Calculated properties

At the GGA-PBE level, BiVSi2S2 in P4mm shows a mean atomic volume of 17.8 Å³ per atom.

At the r²SCAN level, Sr₃V₂O₈ in R3̄m shows a magnetic moment of 0.00 μB/atom.

According to GGA-PBEsol, RuIr3GeSi3 in R3 (on the lattice of RuCo3GeSi3) has an average distance from each atom to its closest neighbor of 2.393 angstrom and a mean bond length between the Ir site and its 13 nearest neighbours of 2.592 angstrom.

According to GGA-PBEsol, ordered Cd₀.₅Hg₀.₅S in R3m has a mean atomic volume of 25.1 Å³ per atom.